formula, symmetry, theory, formation energy from the elements [eV/atom]
TlAg4Se3, P4/mmm, r²SCAN, -0.17